{"formula": "Al diffusion along the (112̄2)[11̄00] symmetric tilt grain boundary in hcp Ru", "xc": "r²SCAN", "remark": "this method missed its lab check", "Em of the substitutional Al–Ru vacancy pair along [11̄00] [eV]": 1.93, "Em of the substitutional Al–Ru vacancy pair along [112̄3̄] [eV]": 1.44}